Simulation summary

- orthorhombic AuCuRuV (Pmmm): r2SCAN meta-GGA (remark: doubtful; without LO-TO splitting) highest zone-center phonon 234 cm-1
- orthorhombic Mg3S2Se (Immm): GGA-PBEsol (remark: without LO-TO splitting) highest zone-center phonon 282 cm-1
- rhombohedral CoLuH6 (R-3m), (0001) in-plane biaxial strain of +2.25%, no out-of-plane cell relaxation: GGA-PBEsol lowest optical phonon at the zone centre (negative if imaginary) 45.93 cm⁻¹, mean electronic relative permittivity 9.284, long-wavelength refractive index (mean over directions) 3.047, birefringence (extraordinary less ordinary index) 0.162
- monoclinic ordered Sn0.1Si0.3Ge0.6 (Cm): r2SCAN meta-GGA mean distance from Ge to its 4 nearest neighbours 2.453 Å, mean distance from Si to its 4 nearest neighbours 2.450 Å
- monoclinic GaAuCs2H6 (Cm): HSE06 hybrid DFT (remark: doubtful: it relaxed to a cell whose proportions differ from the given one's by over 8%) lowest optical phonon at the zone centre (negative if imaginary) 31.46 cm⁻¹
- orthorhombic PdCuSr2Cl8 (Fmmm): HSEsol (remark: not the ground state) electron effective mass 0.95 m_e
- rhombohedral SnPb3STe3 (R3m), -1% axial strain in the [0001] direction: HSE06 hybrid DFT (remark: without LO-TO splitting) highest zone-center phonon 184 cm-1
- rhombohedral CaSb2SnO6 (R3), +1.5% [1-100]/[0001] shear strain: HSE06 hybrid DFT (remark: doubtful: the k-points may have missed a band edge, or a crossing of bands) calculated band gap 4.34 eV
- hexagonal Ag3Mg2Sr (P6/mmm): HSE12s density of states within about 0.4 eV of the Fermi level 0.402 states/eV per atom
- orthorhombic In2PdBa (Cmcm): HSE06 hybrid DFT formation energy -0.66 eV/atom
- monoclinic Pd2YLaO5 (Pm): SCAN+rVV10 formation energy -2.54 eV/atom
- SrSi4O9 (C2): MACE-MPA-0 (machine-learned potential) (remark: without LO-TO splitting) highest zone-center phonon 994 cm-1
- orthorhombic Hg3S2Se (Immm), keeping the Cd3S2Se lattice: HSE06 hybrid DFT density of states within about 0.2 eV of the Fermi level 0.326 states/eV per atom
- rhombohedral Ga3AlZn2O8 (R-3m): r2SCAN meta-GGA volume 10.1 Å³/atom
- rhombohedral Zn2AgLa (R-3m): PET-OMat-S (machine-learned potential) (remark: doubtful: it relaxed to a cell whose proportions differ from the given one's by over 8%) elastic constant C44 19.01 GPa, Poisson's ratio (Hill average) 0.386, longitudinal speed of sound in a polycrystal 3.138 km/s, transverse speed of sound in a polycrystal 1.354 km/s, elastic Debye temperature 162.6 K
- tetragonal Ta4TiZr3Si4 (I4mm): r2SCAN+SOC volume 17.8 Å³/atom
- hexagonal RhRu2 (P-6m2): vdW-DF3-opt1 volume 13.5 Å³/atom
- Ga4N3As (P3m1): r2SCAN meta-GGA density 5.962 g/cm³, mean distance to the nearest neighbour 2.007 Å, lattice constant a 3.360 Å, lattice constant c 11.28 Å, mean distance from the N site to its 4 nearest neighbours 2.005 Å
- Cu2CdSiSe4 (Pmn21): HSE06 hybrid DFT calculated band gap 1.59 eV
- tetragonal Al5AgCu4 (P4/mmm): GGA-PBEsol formation energy -0.14 eV/atom
- tetragonal In2CdZnMg2 (P-4m2): rMS-RPBEl (remark: doubtful: the cell and its end members may not have kept one structure) energy of mixing from MgZnIn and MgCdIn in the F-43m structure -1.966 meV/atom
- orthorhombic ordered AlP0.8As0.2 (Imm2): HSEsol calculated smallest direct gap 2.054 eV
- cubic Li2CsSb (Fm-3m): r2SCAN meta-GGA volume 28.4 Å³/atom
- La2InCu (Fm-3m): GGA-PBEsol volume 26.9 Å³/atom
- rhombohedral H6O2ICl (R3m): AFQMC cohesive energy 3.050 eV/atom
- cubic TaAlBa2O6 (Fm-3m), at 10 GPa: GW (G₀W₀@PBEsol) calculated smallest direct gap 5.384 eV
- orthorhombic Ir2HfMg (Immm): r2SCAN+SOC density of states within about 0.4 eV of the Fermi level 0.158 states/eV per atom
- NbSi (Pnma): GGA-PBEsol density of states within about 0.2 eV of the Fermi level 0.556 states/eV per atom, shear modulus (Hill average) 100.9 GPa, Young's modulus (Hill average) 258.9 GPa, Poisson's ratio (Hill average) 0.283, longitudinal speed of sound in a polycrystal 7.091 km/s, transverse speed of sound in a polycrystal 3.899 km/s
- rhombohedral BiLi2Rb (R3m): GGA-PBEsol formation energy -0.47 eV/atom
- tetragonal Ag4Ni4Ge (I4/mmm): GGA-PBEsol formation energy 0.18 eV/atom
- monoclinic Pb3NbTi2Mg6 (C2/m): r2SCAN+SOC density of states within about 0.4 eV of the Fermi level 0.608 states/eV per atom
- monoclinic ZrBaSiO5 (C2/c): r2SCAN meta-GGA calculated band gap 4.55 eV